Task: estimate the DFT (PBEsol) result for rhombohedral InAlO3 (R3c, no. 161).
Answer: hole mass (harmonic mean over directions) 2.700 m_e, shear modulus (Hill average) 101.8 GPa, Young's modulus (Hill average) 257.2 GPa, elastic constant C11 375.9 GPa and elastic constant C12 155.3 GPa

Q: What does DFT (PBE) give for monoclinic Ga3PAs2 (Cm, no. 8)?
A: The hole mass (harmonic mean over directions) is 0.107 m_e.

Task: estimate the optB88-vdW result for Mo2S3Se (P21/m).
Answer: hole mass (harmonic mean over directions) 0.770 m_e

Q: What does DFT (PBE) give for monoclinic CdHgZnTe3 (Cm, no. 8) (remark: doubtful: the gap is so narrow that the bands may be inverted)?
A: The hole mass (harmonic mean over directions) is 0.058 m_e.

Q: What does DFT (LDA) give for trigonal Sn2PtS5Se (P3m1, no. 156) (+1% uniaxial strain along [0001]) (remark: doubtful)?
A: The hole mass (harmonic mean over directions) is 1.143 m_e.

Q: What does GFN1-xTB (tight binding) give for W2Mo2Se7Te (P3m1) (remark: doubtful: it relaxed to a cell whose proportions differ from the given one's by over 8%)?
A: The hole mass (harmonic mean over directions) is 0.729 m_e, the shear modulus (Hill average) is 34.01 GPa, the Young's modulus (Hill average) is 84.24 GPa, the elastic constant C11 is 156.1 GPa and the elastic constant C12 is 18.70 GPa.

Q: What does PBE+D3(BJ) give for orthorhombic antimony selenide (Sb2Se3) (Pnma, no. 62)?
A: The hole mass (harmonic mean over directions) is 0.416 m_e.

Q: What does DFT (PBE) give for SiCO4 (P2)?
A: The hole mass (harmonic mean over directions) is 3.944 m_e.

Q: What does PBE+D3 give for cubic SrCaSn2O6 (Fm-3m, no. 225) (at 2.5 GPa)?
A: The hole mass (harmonic mean over directions) is 1.035 m_e.

Task: estimate the rev-vdW-DF2 result for monoclinic Ge4SSe2Te (Pm, no. 6).
Answer: hole mass (harmonic mean over directions) 0.947 m_e

Task: estimate the DFT (PBEsol) result for orthorhombic yttrium niobate (YNbO4) (Cmmm, no. 65).
Answer: hole mass (harmonic mean over directions) 2.254 m_e

Q: What does DFT (r2SCAN) give for tetragonal Pb2SnTiO6 (P4mm, no. 99) (+2.4% uniaxial strain along [110])?
A: The hole mass (harmonic mean over directions) is 0.644 m_e.